When tetragonal Hf7O6H5 in #115 is calculated with a learned potential, on a structure that the potential relaxed and DFT didn't, the volume after relaxation with a machine-learning interatomic potential instead of DFT is 11.21 Å³ per atom, the E_f (MLIP energy and geometry, not DFT-relaxed) is -2.095 eV/atom and the ΔE_MLIP vs. competing phases (MLIP-relaxed, not DFT-relaxed) is 94 meV per atom.
When tetragonal LaYRuAl4Si2 in #107 is calculated with a learned potential, on a structure that the potential relaxed and DFT didn't, the volume after relaxation with a machine-learning interatomic potential instead of DFT is 19.46 Å³ per atom, the E_f (MLIP energy and geometry, not DFT-relaxed) is -0.649 eV/atom and the ΔE_MLIP vs. competing phases (MLIP-relaxed, not DFT-relaxed) is 65 meV per atom.
When tetragonal Co2Pd11In3S2 in #139 is calculated with a learned potential, on a structure that the potential relaxed and DFT didn't, the volume after relaxation with a machine-learning interatomic potential instead of DFT is 14.87 Å³ per atom, the E_f (MLIP energy and geometry, not DFT-relaxed) is -0.432 eV/atom and the ΔE_MLIP vs. competing phases (MLIP-relaxed, not DFT-relaxed) is 56 meV per atom.
When rhombohedral ruthenium(VI) oxide in #167 is calculated with a learned potential, on a structure that the potential relaxed and DFT didn't, the volume after relaxation with a machine-learning interatomic potential instead of DFT is 10.40 Å³ per atom, the E_f (MLIP energy and geometry, not DFT-relaxed) is -0.613 eV/atom and the ΔE_MLIP vs. competing phases (MLIP-relaxed, not DFT-relaxed) is 212 meV per atom.